[r2SCAN meta-GGA] hexagonal CaRu2Ga3 [P6/mmm]: partial DOS of Ca 3d states at E_F per eV and Ca atom = 0.25, partial DOS of Ru 4d states at E_F per eV and Ru atom = 0.76, partial DOS of Ga 4s states at E_F per eV and Ga atom = 0.026, partial DOS of Ga 4p states at E_F per eV and Ga atom = 0.24
[r2SCAN meta-GGA] Ca5Ga4Al [P4/mmm]: partial DOS of Ca 3d states at E_F per eV and Ca atom = 0.30, partial DOS of Ga 4s states at E_F per eV and Ga atom = 0.041, partial DOS of Ga 4p states at E_F per eV and Ga atom = 0.49, partial DOS of Al 3p states at E_F per eV and Al atom = 0.47
[r2SCAN meta-GGA] hexagonal LiBa3Os2O9 [P6_3/mmc]: partial DOS of Ba 5d states at E_F per eV and Ba atom = 0.055, partial DOS of Os 5d states at E_F per eV and Os atom = 0.97, partial DOS of O 2p states at E_F per eV and O atom = 0.25
[r2SCAN meta-GGA] trigonal Ni2PtSb6 [P-31m]: partial DOS of Ni 3d states at E_F per eV and Ni atom = 0.30, partial DOS of Pt 5d states at E_F per eV and Pt atom = 0.13, partial DOS of Sb 5s states at E_F per eV and Sb atom = 0.061, partial DOS of Sb 5p states at E_F per eV and Sb atom = 0.21